{"formula": "ε-Fe5Al8", "case": "V_Al migration, path: the easiest", "xc": "r2SCAN on a learned potential's paths", "activation energy for migration [eV]": 0.14}
{"formula": "Ag2Zn0.5Fe0.5SiS4", "sg": "Pc", "case": "statistically disordered mixed crystal", "xc": "DFT-r2SCAN", "mean Zn–S NN distance [Å]": 2.34, "mean Fe–S NN distance [Å]": 2.33}
{"formula": "(001)-oriented monoclinic CoSi3P3 surface", "sg": "P21", "case": "top layer Si, then SiP, from the bulk band edges", "xc": "DFT-r2SCAN", "electron affinity [eV]": 3.8}
{"formula": "monoclinic HfO2", "case": "Ti-N pair (Ti_Hf–N_i)", "xc": "DFT-HSE06", "remark": "Ti_Hf–N_i(+5) may not be converged; Ti_Hf–N_i can rearrange into a lower defect", "(5+/3+) transition level above the valence band [eV]": 0.32, "(5+/3+) transition level below the conduction band [eV]": 5.37}
{"formula": "orthorhombic K5BiO", "sg": "Immm", "xc": "r2SCAN+rVV10", "nearest-neighbour K–O distance [Å]": 2.48, "nearest-neighbour K–Bi distance [Å]": 3.82}
{"formula": "monoclinic ordered Hf0.5Zr0.5O2", "sg": "Pc", "case": "Al-Si pair (Al_Hf–Si_Hf), an ordered alloy", "xc": "DFT-HSE06", "pair binding energy (positive means attraction) for Al_Hf^0 + Si_Hf^0 ⇌ (Al_Hf-Si_Hf)^0 [eV]": 0.75, "pair binding energy (positive means attraction) for Al_Hf^- + Si_Hf^0 ⇌ (Al_Hf-Si_Hf)^- [eV]": 0.81}
{"formula": "rutile TiO2", "sg": "P42/mnm", "case": "Ar diffusing interstitially, net charge 0", "xc": "DFT-HSE06", "remark": "In r2SCAN a form with the displaced host atom further from the guest, or the host further rearranged, lies up to 0.3 eV below the lowest compact form", "Em along [0 0 1] [eV]": 1.00}
{"formula": "(Ba0.9Sr0.1)2CuO3", "sg": "Immm", "case": "statistically disordered mixed crystal", "xc": "DFT-r2SCAN", "mean Ba–O NN distance [Å]": 2.75, "mean Sr–O NN distance [Å]": 2.67}
{"formula": "rhombohedral CsMgH3", "sg": "R-3m", "case": "Ba on the Cs site (Ba_Cs), site 6c at 0 0 0.21, in equilibrium with the phases into which the crystal would decompose", "xc": "r2SCAN with HSE06 band edges", "remark": "further charges may be stable", "E_form (EF at midgap) [eV]": -0.42}
{"formula": "monoclinic Ag3O4", "sg": "P21/c", "xc": "DFT-r2SCAN", "E_form [eV atom⁻¹]": -0.1}
{"formula": "(110)-oriented orthorhombic LaSi2P6 surface", "sg": "Cmc21", "case": "top layer 2 P, then SiP2, from the bulk band edges", "xc": "DFT-r2SCAN", "electron affinity [eV]": 4.1}
{"formula": "(001)-oriented tetragonal AgHg2AlSe4 surface", "sg": "I-42m", "case": "top layer a half-occupied layer of Hg, then 2 Se", "xc": "r2SCAN+rVV10", "Δz of surface Hg (positive away from the slab center) [Å]": -1.30}